Calculated properties

Q: What does r2SCAN+rVV10 give for Ga₂I₆Zr (#148)?
A: The rms thermal displacement of Ga atoms parallel to c at 298 K is 0.229 Å, the rms displacement of Ga perpendicular to c at 298 K is 0.171 Å, the rms thermal displacement of Zr atoms parallel to c at 298 K is 0.142 Å, the rms displacement of Zr perpendicular to c at 298 K is 0.129 Å, the rms thermal displacement of I atoms parallel to c at 298 K is 0.157 Å and the rms displacement of I perpendicular to c at 298 K is 0.164 Å.

Q: What does r²SCAN give for Ca₂O₈Pd₃ (#12)?
A: The rms displacement u_rms of O along [100] at T = 298 K is 0.083 Å, the root-mean-square displacement of oxygen atoms along b at 298 K is 0.079 Å and the rms thermal displacement of O atoms parallel to c at 298 K is 0.082 Å.

Q: What does r2SCAN+U give for InMoO₆Sr₂ (#14)?
A: The rms displacement u_rms of Sr along [100] at T = 298 K is 0.084 Å, the root-mean-square displacement of strontium atoms along b at 298 K is 0.090 Å, the rms thermal displacement of Sr atoms parallel to c at 298 K is 0.086 Å, the rms displacement u_rms of In along [100] at T = 298 K is 0.060 Å, the root-mean-square displacement of indium atoms along b at 298 K is 0.062 Å and the rms thermal displacement of In atoms parallel to c at 298 K is 0.062 Å.

Task: estimate the r²SCAN result for wurtz-kesterite CoLi₂S₄Sn.
Answer: rms displacement u_rms of Sn along [100] at T = 298 K 0.102 Å, root-mean-square displacement of tin atoms along b at 298 K 0.102 Å, rms thermal displacement of Sn atoms parallel to c at 298 K 0.106 Å, rms displacement u_rms of S along [100] at T = 298 K 0.112 Å, root-mean-square displacement of sulfur atoms along b at 298 K 0.116 Å and rms thermal displacement of S atoms parallel to c at 298 K 0.114 Å

Task: estimate the r²SCAN result for Be₂GeO₇Pr₂ (#113).
Answer: rms thermal displacement of O atoms parallel to c at 298 K 0.072 Å and rms displacement of O perpendicular to c at 298 K 0.076 Å

Task: estimate the r²SCAN result for 211 MAX phase AlCNb₂.
Answer: rms thermal displacement of Nb atoms parallel to c at 298 K 0.053 Å, rms displacement of Nb perpendicular to c at 298 K 0.053 Å, rms thermal displacement of Al atoms parallel to c at 298 K 0.061 Å, rms displacement of Al perpendicular to c at 298 K 0.092 Å, rms thermal displacement of C atoms parallel to c at 298 K 0.065 Å and rms displacement of C perpendicular to c at 298 K 0.060 Å

Q: What does r²SCAN give for CrCuMnS₄ (#74)?
A: The rms displacement u_rms of Cr along [100] at T = 298 K is 0.076 Å, the root-mean-square displacement of chromium atoms along b at 298 K is 0.072 Å, the rms thermal displacement of Cr atoms parallel to c at 298 K is 0.075 Å, the rms displacement u_rms of S along [100] at T = 298 K is 0.079 Å, the root-mean-square displacement of sulfur atoms along b at 298 K is 0.078 Å and the rms thermal displacement of S atoms parallel to c at 298 K is 0.079 Å.

Q: What does r2SCAN+rVV10 give for As₂Cs₂Ga₂O (#12)?
A: The rms displacement u_rms of As along [100] at T = 298 K is 0.093 Å, the root-mean-square displacement of arsenic atoms along b at 298 K is 0.098 Å, the rms thermal displacement of As atoms parallel to c at 298 K is 0.100 Å, the rms displacement u_rms of O along [100] at T = 298 K is 0.083 Å, the root-mean-square displacement of oxygen atoms along b at 298 K is 0.147 Å and the rms thermal displacement of O atoms parallel to c at 298 K is 0.153 Å.

Task: estimate the r2SCAN+U result for NaLiNi(PO4)F (P21/c).
Answer: rms displacement u_rms of Na along [100] at T = 298 K 0.119 Å, root-mean-square displacement of sodium atoms along b at 298 K 0.117 Å, rms thermal displacement of Na atoms parallel to c at 298 K 0.124 Å, rms displacement u_rms of Li along [100] at T = 298 K 0.125 Å, root-mean-square displacement of lithium atoms along b at 298 K 0.113 Å and rms thermal displacement of Li atoms parallel to c at 298 K 0.100 Å

Q: What does r2SCAN+rVV10 give for CsDyTe₃Zn (#63)?
A: The rms displacement u_rms of Cs along [100] at T = 298 K is 0.144 Å, the root-mean-square displacement of cesium atoms along b at 298 K is 0.142 Å, the rms thermal displacement of Cs atoms parallel to c at 298 K is 0.184 Å, the rms displacement u_rms of Dy along [100] at T = 298 K is 0.102 Å, the root-mean-square displacement of dysprosium atoms along b at 298 K is 0.133 Å and the rms thermal displacement of Dy atoms parallel to c at 298 K is 0.105 Å.

Q: What does r²SCAN give for iron diboride (FeB₂) (#62)?
A: The rms displacement u_rms of Fe along [100] at T = 298 K is 0.042 Å, the root-mean-square displacement of iron atoms along b at 298 K is 0.042 Å, the rms thermal displacement of Fe atoms parallel to c at 298 K is 0.042 Å, the rms displacement u_rms of B along [100] at T = 298 K is 0.064 Å, the root-mean-square displacement of boron atoms along b at 298 K is 0.057 Å and the rms thermal displacement of B atoms parallel to c at 298 K is 0.068 Å.

Q: What does r2SCAN+rVV10 give for BaS₄Y₂ (#62)?
A: The rms displacement u_rms of Ba along [100] at T = 298 K is 0.094 Å, the root-mean-square displacement of barium atoms along b at 298 K is 0.087 Å, the rms thermal displacement of Ba atoms parallel to c at 298 K is 0.097 Å, the rms displacement u_rms of Y along [100] at T = 298 K is 0.089 Å, the root-mean-square displacement of yttrium atoms along b at 298 K is 0.082 Å and the rms thermal displacement of Y atoms parallel to c at 298 K is 0.085 Å.

Q: What does r²SCAN give for Cu₂GeS₂Se (#44)?
A: The rms displacement u_rms of Cu along [100] at T = 298 K is 0.118 Å, the root-mean-square displacement of copper atoms along b at 298 K is 0.124 Å, the rms thermal displacement of Cu atoms parallel to c at 298 K is 0.129 Å, the rms displacement u_rms of Ge along [100] at T = 298 K is 0.088 Å, the root-mean-square displacement of germanium atoms along b at 298 K is 0.088 Å and the rms thermal displacement of Ge atoms parallel to c at 298 K is 0.090 Å.

Task: estimate the r2SCAN+rVV10 result for PSSe₃Y (#2).
Answer: rms displacement u_rms of Se along [100] at T = 298 K 0.134 Å, root-mean-square displacement of selenium atoms along b at 298 K 0.151 Å, rms thermal displacement of Se atoms parallel to c at 298 K 0.134 Å, rms displacement u_rms of S along [100] at T = 298 K 0.132 Å, root-mean-square displacement of sulfur atoms along b at 298 K 0.117 Å and rms thermal displacement of S atoms parallel to c at 298 K 0.167 Å

Q: What does r2SCAN+rVV10 give for Al₂SiTe (#122)?
A: The rms thermal displacement of Al atoms parallel to c at 298 K is 0.105 Å, the rms displacement of Al perpendicular to c at 298 K is 0.106 Å, the rms thermal displacement of Si atoms parallel to c at 298 K is 0.096 Å, the rms displacement of Si perpendicular to c at 298 K is 0.101 Å, the rms thermal displacement of Te atoms parallel to c at 298 K is 0.096 Å and the rms displacement of Te perpendicular to c at 298 K is 0.095 Å.

Q: What does r²SCAN give for Ca₃Ga₃O₁₄SbSi₂ (#150)?
A: The rms thermal displacement of Si atoms parallel to c at 298 K is 0.078 Å, the rms displacement of Si perpendicular to c at 298 K is 0.082 Å, the rms thermal displacement of O atoms parallel to c at 298 K is 0.098 Å and the rms displacement of O perpendicular to c at 298 K is 0.112 Å.